| compound | space group | system | theory | remark | result | experimental value |
|---|---|---|---|---|---|---|
| YPtBi | F-43m | -4.5% biaxial strain in the (111) plane | revPBE | - | volume per atom 25 Å³ per atom | - |
| 8H-silicon carbide | - | -0.75% uniaxial strain parallel to [11-20] | GFN1-xTB (tight binding) | doubtful | electron effective mass 0.54 mₑ | unstrained SiC (α, wurtzite, P63mc): electron mass = 0.6 m_e |
| Ga2PSb | R3m | at a pressure of 8 GPa | DFT-r2SCAN | doubtful: the gap is so narrow that the bands may be crossed or inverted | calculated energy band gap 0.1 eV | - |
| TaMgO3 | Pm-3m | - | DFT-PBE | - | Hill-averaged Poisson ratio 0.404 | - |